DFT results

compound; symmetry; system; functional; remark; result
Sr7CrTi6Ir2O24; #8; -; hybrid DFT (HSE06); -; calculated band gap 1.38 eV
BiInTe; Pnma; -; the study of doping limits (r2SCAN+rVV10, against HSE06's band edges); -; "n-type doping limit below the conduction-band bottom -0.20 eV; p-type doping limit above the valence-band top -0.16 eV"
In4AsTe3; #139; -; DFT (r2SCAN); -; "density 6.72 g/cm³; energy above competing phases 136 meV/atom; cohesive energy 2.73 eV/atom; states at Fermi level 0.33 per eV per atom"
LiTa3O8; P21/c; Mo on Ta's site; r2SCAN, against HSE06's band edges; -; "defect's donor level, below the conduction-band bottom 1.71 eV; defect's acceptor level, above the valence-band top 3.92 eV; defect's deepest level, from the nearer band edge 1.71 eV"
Sr5Sn3; #140; -; DFT (r2SCAN); -; formation energy -0.76 eV/atom
Li5Sr3Cd2; Cmmm; -; r2SCAN+rVV10; the magnetic order is undecided; net magnetic moment 0.07 μB/atom
Tm3Pd8Sb4; #225; -; DFT-PBEsol; -; bulk modulus 137 GPa
ZrRuSb; F-43m; (331) surface; DFT (r2SCAN); -; surface energy 1.49 J/m2
Hf7SiO16; #1; Ni interstitial; the study of a defect (r2SCAN, against HSE06's band edges); -; "defect's formation energy in mid-gap, under the growth that favours it 1.91 eV; interstitial's formation energy in mid-gap, from its element 1.91 eV"
BaAu2O4; #88; -; DFT (r2SCAN); -; electronic permittivity by r2SCAN 5.84
Pr4SbSe3; Cmmm; -; r2SCAN+rVV10; -; formation energy -1.96 eV/atom
V8C7; #212; F interstitial; DFT-PBEsol; -; "binding energy of one added F atom 2.33 eV; volume that one added F atom takes up 5.2 Å³; change of the cell's net moment with one F atom added 0.00 μB"